* Ta3NbO10 (Pm), external pressure of 5 GPa: HSE06@PBE computed band-gap energy 4.0 eV
* CuCrOS (Pm), +3.6% shear, axes [010] and [100]: DFT (PBEsol) maximum local spin moment 2.707 μB, strain energy 2.864 meV/atom, σ_shear 2.021 GPa
* SiC (P63mc), +1% biaxial strain parallel to (0001), zero out-of-plane strain: DFT (PBEsol) strain energy 3.787 meV/atom, average in-plane stress (σxx + σyy)/2 (tensile > 0) 5.821 GPa
* Cu2GaAlO4 (P-3m1), -0.5% uniaxial strain along [11-20]: DFT-LDA CBM effective mass 0.55 m₀